Calculated properties

RhGe in contact with InAs(110) by r2SCAN with HSE06 band edges (remark: this method failed a lab check: a barrier's change between two contacts on one III–V crystal; this method failed a lab check: a barrier's change between two nitrides or other such compounds on Si or Ge) => barrier height Φ$_{Bn}$ -0.38 eV, barrier height Φ$_{Bp}$ 0.63 eV
ScGa$_2$ in contact with GaN(000$\bar{1}$) by r2SCAN with HSE06 band edges (remark: this method failed its lab check) => barrier height Φ$_{Bn}$ 0.45 eV, barrier height Φ$_{Bp}$ 2.70 eV